First-principles data

GdB12 (Fm-3m, No. 225) was studied in DFT (r2SCAN), where its density of states at the Fermi level equals 0.078 per eV per atom.
Within DFT (r2SCAN), Cu3SrP2 (C2/m, No. 12) is found to have a density of states at the Fermi level of 0.20 per eV per atom.
CuSnO5As (C2/c, No. 15) was studied in DFT (r2SCAN), where its density of states at the Fermi level equals 0.11 per eV per atom.
Al2Cr (Pnma, No. 62) was studied in DFT (r2SCAN), where its density of states at the Fermi level equals 0.43 per eV per atom.
Au2Mg3Y2 (C2/m, No. 12) was studied in DFT (r2SCAN), where its density of states at the Fermi level equals 0.49 per eV per atom.
Within DFT (r2SCAN), ZnFe2Sc3 (P4/mmm, No. 123) is found to have a density of states at the Fermi level of 0.60 per eV per atom.
Hf2TiZn3 (P4/mmm) was studied in DFT (r2SCAN), where its density of states at the Fermi level equals 0.25 per eV per atom.
Within DFT (r2SCAN), SnAl2Ti5 (I4/mmm, No. 139) is found to have a density of states at the Fermi level of 0.71 per eV per atom.
Within DFT (r2SCAN), GaPt2CaGe (P4/nmm, No. 129) is found to have a density of states at the Fermi level of 0.56 per eV per atom.
Within DFT (r2SCAN), Pt2Li3Si (I41/amd, No. 141) is found to have a density of states at the Fermi level of 0.25 per eV per atom.
ScGaSn2 (P4/mmm) was studied in DFT (r2SCAN), where its density of states at the Fermi level equals 0.43 per eV per atom.
In4Au3Pd4 (Immm, No. 71) was studied in DFT (r2SCAN), where its density of states at the Fermi level equals 0.28 per eV per atom.
Within DFT (r2SCAN), AuIrY2 (P4/mmm, No. 123) is found to have a density of states at the Fermi level of 0.53 per eV per atom.
orthorhombic perovskite CoCaO3 (Pnma, No. 62) was studied in r2SCAN+U, where its density of states at the Fermi level equals 0.036 per eV per atom.
Within DFT (r2SCAN), Pt2Ni8Si (C2/m, No. 12) is found to have a density of states at the Fermi level of 0.95 per eV per atom.
Within r2SCAN+U+rVV10, MnAgTlBr5 (C2/c, No. 15) is found to have a density of states at the Fermi level of 0.28 per eV per atom.
Within DFT (r2SCAN), HfGeAs (P4/nmm, No. 129) is found to have a density of states at the Fermi level of 0.31 per eV per atom.
Within DFT (r2SCAN), YMgCu2Ge2 (P-3m1) is found to have a density of states at the Fermi level of 0.33 per eV per atom.
Within DFT (r2SCAN), Cd2La3As6 (C2/m, No. 12) is found to have a density of states at the Fermi level of 0.10 per eV per atom.
Within DFT (r2SCAN), Rh3Mg9La (C2/m, No. 12) is found to have a density of states at the Fermi level of 0.67 per eV per atom.
Within DFT (r2SCAN), RuZr3 (Cmcm, No. 63) is found to have a density of states at the Fermi level of 1.15 per eV per atom.
Within r2SCAN+rVV10, YTe5 (Cmcm, No. 63) is found to have a density of states at the Fermi level of 0.28 per eV per atom.
SnRh3Sr2 (R-3m, No. 166) was studied in DFT (r2SCAN), where its density of states at the Fermi level equals 0.55 per eV per atom.
W4SrO12 (Im-3m, No. 229) was studied in r2SCAN+U, where its density of states at the Fermi level equals 0.17 per eV per atom.
Au3Ag3Mg10 (P-62m, No. 189) was studied in DFT (r2SCAN), where its density of states at the Fermi level equals 0.29 per eV per atom.
Within r2SCAN+rVV10, NiPdAu2Bi6 (P21/c) is found to have a density of states at the Fermi level of 0.46 per eV per atom.
Ir3RhTa4 (Pmmm, No. 47) was studied in DFT (r2SCAN), where its density of states at the Fermi level equals 0.70 per eV per atom.
Within DFT (r2SCAN), pentlandite Co9S8 is found to have a density of states at the Fermi level of 0.30 per eV per atom.
Within DFT (r2SCAN), Sc3InGa2 (P4/mmm) is found to have a density of states at the Fermi level of 0.56 per eV per atom.
Within DFT (r2SCAN), Zn2Au4LaCa (P4/mmm, No. 123) is found to have a density of states at the Fermi level of 0.46 per eV per atom.
Within DFT (r2SCAN), Mg2Rh4SnGe (P4/mmm) is found to have a density of states at the Fermi level of 0.39 per eV per atom.
Ir5FeNb2 (Amm2, No. 38) was studied in DFT (r2SCAN), where its density of states at the Fermi level equals 0.59 per eV per atom.